First-principles data

* Ge6SSe2Te3 [P1], neutral vacancy on the tellurium sublattice (site 1 of 3), 24-atom simulation cell: PBEsol mean outward relaxation of the nearest neighbours around the defect -0.220 Å, greatest distance moved by any host atom 0.811 Å
* Rh6B2Sn3Bi2 [P-62m]: HSE03 D(E) averaged from about 0.4 eV below to about 0.4 eV above E_F 0.357 states/eV per atom
* Sn2TiS2Se4 [C2/m]: LDA D(E) averaged from about 0.4 eV below to about 0.4 eV above E_F 0.266 states/eV per atom
* LaZnSbS [R-3m], P substituting for Sb, 1 in 8: revPBE0+SOC theoretical widest band gap in the vicinity of the Fermi level 0.804 eV, theoretical energy separation between the highest filled and lowest empty states 0.804 eV
* β-moly disilicide [P6_222], manganese-on-silicon substitution, substitution level 1/18: HSE06 (remark: doubtful: the moment doesn't fit the electron count, so bands are partly filled on this k-mesh) theoretical energy separation between the highest filled and lowest empty states 0.000 eV, total spin moment m_s of the cell 3.75 μB, largest local spin magnetic moment μ_spin 3.966 μB
* NiAs-type AlAs [P63/mmc], Te substituting for As, 1 in 18: r²SCAN (remark: doubtful) D(E) averaged from about 0.4 eV below to about 0.4 eV above E_F 0.113 states/eV per atom
* scandium sesquiselenide [P-3m1]: rev-vdW-DF2 frequency of the lowest Γ-point optical mode (negative values denote imaginary frequencies) 62.38 1/cm
* EuPd3, (111) film, about 7 Å thick, with Sc for the outermost Eu: PBEsol total magnetic moment per atom 0.53 μ_B/atom
* CuNi6Co [P4/mmm], palladium-on-nickel substitution (next to 4 Co and 8 Ni), substitution level 1/24: N12 (remark: doubtful: it includes the strain energy of another functional's geometry) substitutional energy 0.30 eV
* CoIr2, (110) film, t_film ≈ 9 Å, surface ∥ parent {100}_cubic, outermost Co → Rh: r²SCAN D(E) averaged from about 0.2 eV below to about 0.2 eV above E_F 1.133 states/eV per atom, spin polarization around the Fermi energy -9.10 %, largest local spin magnetic moment μ_spin 1.978 μB
* FeCo(110) surface [Pm-3m], slab thickness = 9.9 Å: PBEsol total magnetic moment per atom 2.22 μ_B/atom
* Zn4HgS3Se2(100) surface [Imm2], slab thickness = 5.9 Å: HSE06 surface energy γ 0.40 J/m^2